Zr impurity in cubic Ni-Al compound NiAl (Pm-3m) (rich limits set by the pure elements or spontaneous vacancies, ignoring other compounds) was studied in optB86b-vdW on r2SCAN geometries (remark: the same calculation in r2SCAN missed its lab check; this route is in doubt), where its Q (V_Ni mechanism, equilibrium, Ni-rich, from the most stable site) equals 6.37 eV, its Ni-rich equilibrium activation enthalpy of diffusion via V_Al, with its most stable site as the zero of energy equals 2.30 eV, its Al-rich equilibrium activation enthalpy of diffusion via V_Ni, with its most stable site as the zero of energy equals 3.18 eV and its Q (V_Al mechanism, equilibrium, Al-rich, from the most stable site) equals 3.37 eV.
Ag impurity in orthorhombic NiSi (nickel silicide) (Pnma) (rich limits set by the pure elements or spontaneous vacancies, ignoring other compounds) was studied in optB86b-vdW on r2SCAN geometries (remark: the same calculation in r2SCAN missed its lab check; this route is in doubt), where its Q (V_Ni mechanism, equilibrium, Ni-rich, from the most stable site) equals 5.99 eV, its Ni-rich equilibrium activation enthalpy of diffusion via V_Si, with its most stable site as the zero of energy equals 2.17 eV, its Si-rich equilibrium activation enthalpy of diffusion via V_Ni, with its most stable site as the zero of energy equals 3.29 eV and its Q (V_Si mechanism, equilibrium, Si-rich, from the most stable site) equals 3.40 eV.